Computed values

We ran r2SCAN+rVV10 on initially bare Si0.5Ge0.5(100), with buckled dimers (p(2×2)), after adsorbing 3.3 HCl per nm² (1.23 nm² surface cell) (remark: one random arrangement of the alloy) and found that its number of broken back bonds in the cell is 0.0.
We ran PBE0-D3(BJ)//ωB97X-D3(BJ) on gaseous BiS (name: bismuth monosulfide) (remark: not checked against measurements) and found that its vertical ionization energy is 7.85 eV, its adiabatic ionization energy is 7.87 eV, its vertical electron affinity is 1.47 eV, its adiabatic electron affinity is 1.64 eV and its anion vertical detachment energy is 1.64 eV.
When W_Al at the (111) CTB in Al (space group #225) is calculated with RPBE on rescaled r2SCAN geometries (VASP) (remark: not checked against measurements; the reference site may not be converged), the segregation energy (on the site nearest the fault plane, negative if bound) is -0.053 eV.
When an interstitial O2 molecule in a-InGaZnO of composition In:Ga:Zn = 1:2:1 (mean over sites beside voids) is calculated with DD-PBE0 (remark: a learned potential made the glass; not checked against measurements, and a related check on crystals missed), the effective correlation energy U is 0.31 eV.
When the H_i–Mg_Ga pair in beta-Ga2O3 (ground-state structure at each charge state q) is calculated with HSE06 (remark: not checked against measurements), the transition level above valence band (+1/0) is 0.50 eV, the pressure coefficient of the transition level's height above the valence band (+1/0) is -8 meV/GPa and the pressure coefficient of the transition level's depth below the conduction band (+1/0) is 55 meV/GPa.
When cyclo[C(CH2CH3)(SiH)CHCHCHCH] adsorbed on Ni/Si-terminated NiSi(010) (axes b < a < c) is calculated with RPBE//rev-vdW-DF2 (remark: the same calculation in rev-vdW-DF2 missed its lab check), the formation energy (against CH4(g), SiH4(g) and H2(g)) is 7.34 eV.
When a surface N atom (bonded to 4 Ga; 2.6 Å below the surface's top heavy atom; one of 5 alike) of GaN(0001) with 3/4 ML of F (1 ML = one per top-layer Ga atom) is calculated with HSE06 ΔSCF on r2SCAN+rVV10 geometries (remark: its lab check passed, but had no case like this; the slab has an unscreened polarization field; the slab's own field lowers the top's lines by roughly 0.2 eV against the substrate's), the core-level N 1s binding-energy shift (relative to the substrate's own line) is -0.34 eV.
We ran r2SCAN on an O atom (bonded to 1 In, 2 Ga and 1 Zn; 2.53 Å from the defect) at an O vacancy (charge 0; the missing O was bonded to 1 In, 1 Ga and 2 Zn; nearest metals Ga at 1.5 Å, In at 1.9 Å, Zn at 2.4 Å, Zn at 2.5 Å and Zn at 3.6 Å) in a-InGaZnO4 (low density, 5.24 g/cc) (remark: not checked against measurements; a learned potential made the glass; with the core hole its sign may differ) and found that its initial-state O 1s binding-energy shift (relative to its element's mean in the defect-free film) is 1.19 eV and its initial-state O 1s binding-energy shift (relative to the same atom without the defect) is 0.17 eV.
We ran DLPNO-CCSD(T)/CBS//B3LYP-D4 plus ωB97M-V/SMD solvation on the aqueous cleavage of the Si-O bond of SiF3-OSi(OH)3 (a cluster model of SiO2) by acid hydrolysis with H3O⁺ (3 further explicit waters, etchant at 1 mol/L, associative path) (remark: this method missed its lab check; the change with temperature is unreliable; probably too high, as the hydronium must stay beside the bond) and found that its log10 of the Eyring rate per bond in s⁻¹ (80 °C, 1 mol/L of etchant) is -1.4 and its log10 of the Eyring rate per bond in s⁻¹ (160 °C, 1 mol/L of etchant) is -0.9.
We ran r2SCAN+rVV10 on the reaction Si(nBu)(OH)3 → C4H11O3Si* + H* (by O-H scission; Si(nBu)(OH)3 = butyltrihydroxysilane) on clean W(110) (1.13 nm² supercell) (remark: this method missed its lab check on barriers) and found that its transition-state energy (relative to the separated reactants) is -1.57 eV.
We ran RPBE on rescaled r2SCAN geometries on a suspended (111)-oriented film, 1.24 nm in thickness, of nickel silicide (NiSi2) (space group #225) (12 atomic planes, Si termination top and bottom, bulk-truncated d12(Si–Ni) = 0.78 Å, 300 K, I ∥ [1-21]) (remark: not checked against measurements) and found that its ballistic conductance per width (Fermi level shifted by -0.2 eV) is 6.71 G₀/nm, its ballistic conductance per width (Fermi level shifted by -0.1 eV) is 7.38 G₀/nm, its ballistic conductance per width (Fermi level shifted by +0.1 eV) is 9.85 G₀/nm and its ballistic conductance per width (Fermi level shifted by +0.2 eV) is 10.0 G₀/nm.
We ran optB88-vdW//rev-vdW-DF2 on conversion of surface-bound cyclo[CH(O)CHCH2CH2CHCH] to cyclo[CH(O)CHCH2CHCHCH] by O adatoms, with OH* as co-product, on Ir(111) (remark: not checked against measurements) and found that its reaction energy (each species adsorbed separately) is -0.39 eV.
When the fcc Cu(111) / L12 Al3Lu(111) junction (lower crystal first, 16:3 ratio of surface cells, max. strain 0.4%, 30° between close-packed directions of adjacent crystals) is calculated with r2SCAN (remark: this method missed its lab check; an idealized interface), the work of adhesion (between the lower Cu and the upper Al3Lu) is 2.59 J/m².
When the dissociation of adsorbed HCO into adsorbed CH and O on Ru(10-11) is calculated with r2SCAN+rVV10//rev-vdW-DF2 (remark: not checked against measurements), the reaction energy (each species adsorbed separately) is -1.44 eV.
We ran rev-vdW-DF2 on r2SCAN+rVV10 geometries on the reaction Si-H + NH3 → Si-NH2 + H2 of one molecule with one Si-H bond in amorphous SiCN:H dielectric whose H atomic fraction is 39% (represented by Si36N22C28H54) (reaction at the bond whose TS lies lowest of those examined) (remark: barely checked against measurements; the glass is a bond-switching model; probably about 0.2 eV too low, to judge by coupled cluster on molecules) and found that its activation barrier (from the molecule's lowest state beside the bond) is 1.15 eV.
We ran r2SCAN on single hydrogen atom at an oxygen vacancy site in amorphous In-Ga-Zn oxide, cation ratio In:Ga:Zn = 2:1:1 (-1 charge state, H coordinated to two Zn (1.66, 1.77 Å) and one In (2.31 Å), nearest O 2.69 Å from H) (remark: a learned potential made the glass; this method's wavenumbers just missed their lab check) and found that its highest harmonic wavenumber of H is 1433 cm-1 and its Bader charge of H is -0.46 e.